Computed values

PBEsol gives InAlO3 (space group R3c) (remark: without LO-TO splitting) a highest optical phonon frequency at Γ of 676 cm^-1.
PET-MAD-S 1.6+D3(BJ) (machine-learned potential) predicts that Sb2STe2 (space group P3m1) (remark: without LO-TO splitting) has a highest optical phonon frequency at Γ of 241 cm^-1.